First-principles data

| Crystal | Symmetry | Case | Functional | Remark | Result |
|---|---|---|---|---|---|
| Zr$_3$Co$_2$PtAl$_3$ | P$\bar{6}$2m, no. 189 | Ru at the Co position, site fraction 1/6 | OFR2 | doubtful: it includes the strain energy of another functional's geometry | substitution energy -0.19 eV |
| Pd$_2$AgSn$_4$ (10$\bar{1}$1) | R$\bar{3}$m, no. 166 | film thickness 3.7 Å | hybrid DFT (HSE06) | doubtful | density of states within about 0.2 eV of the Fermi level 0.569 states/eV per atom |
| Mg$_2$Ga | P$\bar{6}$2m, no. 189 | Sn at the Mg position (13-fold site), site fraction 1/18 | hybrid DFT (HSE06) | doubtful | density of states within about 0.4 eV of the Fermi level 0.279 states/eV per atom |
| Ga$_8$PAs$_7$ | R3, no. 146 | Ge at the Ga position (site 2 of 4), site fraction 1/16 | r2SCAN+D3(BJ)-ATM | - | substitution energy 1.12 eV |